| Formula | System | Theory | Remark | Result |
|---|---|---|---|---|
| amorphous In-Ga-Zn-O (In:Ga:Zn = 1:3:6) | O atom (neighbours Ga at 1.90 Å (which has 3 O), Zn at 1.96 Å (3 O), Zn at 2.02 Å (4 O), In at 2.31 Å (6 O); 2.3 Å from the defect) at an O vacancy holding one H (charge 0; as H on metal; the missing O was bonded to 2 In, 1 Ga and 1 Zn; nearest metals In at 1.9 Å, Zn at 2.0 Å, Ga at 2.6 Å, In at 2.6 Å and Zn at 3.0 Å) | HSE06 on r2SCAN geometries | not checked against measurements; a learned potential made the glass; this form is never the stable one in HSE06 | isotropic component of the ¹⁷O hyperfine tensor -60.0 MHz; oxygen-17 principal hyperfine parameter A of smallest magnitude -48.2 MHz; principal ¹⁷O HFCC (middle in magnitude) -48.4 MHz; ¹⁷O hyperfine coupling A_zz (largest-magnitude principal value) -83.3 MHz |
| hydroxylated monoclinic ZrO2(001), with 7.5 bridging OH per nm² | etch step *Zr + *OH + HBr(g) → *Zr-Br + H2O(g) (HBr turning OH into H2O), 1.07 nm² cell | HSE06-D3(BJ)//r2SCAN+rVV10 | not checked against measurements; no saddle was found | overall activation barrier including desorption (largest uphill energy difference from any state to a later one) 1.18 eV |
| pair of neutral Ca and Mo atoms in vacuum | lowest electronic state found, relative to the separated-atom limit | scalar-relativistic LDA | not checked against measurements | pair potential V(r) at r = 0.25 Å 8870.4 eV; pair potential V(r) at r = 0.3 Å 5876.0 eV; pair potential V(r) at r = 0.35 Å 4045.4 eV; pair potential V(r) at r = 0.4 Å 2794.9 eV; pair potential V(r) at r = 0.45 Å 1999.5 eV; pair potential V(r) at r = 0.5 Å 1473.6 eV |
| the gas-phase dissociative ionization e⁻ + SiCl2(SMe2) → SiCl(SMe2) + Cl⁺ + 2 e⁻ | - | B2GP-PLYP-D3(BJ)//ωB97X-D3(BJ) | not checked against measurements | E_th (thermochemical, 0 K) 17.13 eV |
| α-cristobalite SiO2(101) at a surface fluorine density of 4.9 nm⁻² | ligand transfer F* + NbCl5 → Cl* + NbFCl4, which hands Cl to a top Si atom (originally bonded to 3 O and 1 F), 1.63 nm² surface cell | transition-state theory on ωB97M-V//r2SCAN+rVV10 with a CCSD(T) cluster correction | r2SCAN+rVV10 missed its lab check on barriers; a higher saddle may lie on the way | log10 of the reaction rate per free site (s⁻¹) from the gas at 1 Torr and 150 °C -9.3; log10 of the reaction rate per free site (s⁻¹) from the gas at 1 Torr and 250 °C -7.6; log10 of the reaction rate per free site (s⁻¹) from the gas at 1 Torr and 350 °C -6.4; common logarithm of the elementary-step rate constant in s⁻¹ at 150 °C, referenced to the adsorbed state -1.6; common logarithm of the elementary-step rate constant in s⁻¹ at 250 °C, referenced to the adsorbed state 1.0; common logarithm of the elementary-step rate constant in s⁻¹ at 350 °C, referenced to the adsorbed state 2.7 |
| H transfer from adsorbed CH4 to the Si/Ti-terminated C54-TiSi2(131) surface (unit cell with a < b < c) to give CH3* and H* | - | harmonic transition-state theory on optB88-vdW//rev-vdW-DF2 | the same calculation in rev-vdW-DF2 missed its lab check on barriers | base-10 logarithm of the forward reaction rate constant in s⁻¹ at 200 °C 3.5; base-10 logarithm of the forward reaction rate constant in s⁻¹ at 300 °C 5.0; base-10 logarithm of the forward reaction rate constant in s⁻¹ at 400 °C 6.1; log10 k_b (s⁻¹ per site, unit coverages) at 300 °C 8.6; log10 of the reactive uptake coefficient per gas-surface collision at T = 300 °C -5.4 |
| glassy InGaZnO4 | 10 O atoms (those within 4 Å of the defect) at an O vacancy (charge 0; the missing O was bonded to 1 In, 1 Ga and 1 Zn; nearest metals In at 1.6 Å, Ga at 1.7 Å, Zn at 2.2 Å, Zn at 3.0 Å and Ga at 3.6 Å) | r²SCAN | not checked against measurements; a learned potential made the glass | average O 1s XPS binding-energy shift (initial-state approximation, referenced to the same atoms without the defect) 0.06 eV |
| perovskite SrTiO3:Hf (1 Hf_Ti per 4 f.u.) | (111) film at +2% biaxial strain, space group P1, pseudocubic axes a ≤ b ≤ c, single domain at 0 K and fixed strain | PBEsol | the same calculation in r2SCAN+rVV10 missed its lab check; a very soft mode makes the permittivity uncertain normal to the film; for one orientation of the dopants; the cell is polar, so this may be a frozen ferroelectric's response; omits the quantum motion that keeps real SrTiO3 non-polar | mean zero-frequency dielectric permittivity ε(0) 68.6; out-of-plane static dielectric constant 75.3; a-axis static dielectric constant 84.5; static dielectric tensor component ε_bb 74.4; static ε_r along c 46.8 |
| gas-phase reaction TaF3(OH)2 → TaF2(OH)2 + F | - | PBE0-D3(BJ) | - | enthalpy of bond dissociation at 298 K 572.0 kJ mol⁻¹; entropy of reaction at 298 K and 1 bar 141 J/(mol K) |
| surface reaction between Al(CH3)3Cl* and Rh(PF3)2* giving Rh(CH3)(PF3)2* and Al(CH3)2Cl* on rhodium (211) | - | RPBE//rev-vdW-DF2 | a pose with a barely broken bond is lower; only an estimate, as no saddle converged | activation barrier from reactants adsorbed at infinite separation 1.56 eV |
| F⁻-assisted hydrolysis of the Si–O bond in Si(OH)3-OSiH3 (SiO2 cluster model) in aqueous solution | explicit solvation by 3 further H2O, 1 mol dm⁻³ etchant, by an associative mechanism | LC-ωPBE-D3(BJ)/SMD//B3LYP-D4 | this method missed its lab check; the change with temperature is unreliable | log10 of the pseudo-first-order Eyring rate constant per bond in s⁻¹ at 80 °C and 1 mol/L etchant 0.1 |
| elementary step *Al(N(CH3)2)2Cl → *Al(N(CH3)2)Cl + *N(CH3)2 over the Al–Rh-terminated RhAl (110) facet | - | rev-vdW-DF2 | - | Al–N distance in the transition state, breaking bond 2.95 Å; magnitude of the imaginary frequency at the transition state in the rigid-slab approximation 143 cm^-1; net Bader charge of the adsorbate at the transition state -0.31 e; ZPE correction to the forward barrier -0.06 eV |